Task: estimate the PBEsol result for triclinic Ag3AuHg2O8 (P-1, no. 2) (+2% uniaxial deformation along [100], cell otherwise fixed).
Answer: E_strain 2.003 meV/atom and applied uniaxial stress (σ > 0 for tension) 2.925 GPa

Q: What does r²SCANh give for trigonal CsSnBiBr6 (P-31m, no. 162)?
A: The calculated band gap is 0.56 eV.

Task: estimate the PET-OMat-S (machine-learned potential) result for rhombohedral In2Al5As4Bi3 (R3m, no. 160).
Answer: stiffness matrix element C44 19.20 GPa, ν (Hill average) 0.304, aggregate compressional wave velocity VP 3.726 km/s, polycrystalline transverse sound velocity 1.976 km/s and ΘD (elastic) 213.6 K

Task: estimate the PBEsol result for monoclinic Sr2SnIrO6 (C2/m, no. 12).
Answer: bulk modulus 165 GPa